First-principles data

| compound | space group | theory | net moment [μB/atom] |
|---|---|---|---|
| CaAgBi | P63mc | r²SCAN | 0.00 |
| Mg2HfSe4 | Imma | r²SCAN | 0.00 |
| HfTiH6 | Pmna | r²SCAN | 0.00 |
| LaPdHg2 | Cmcm | GGA-PBE | 0.00 |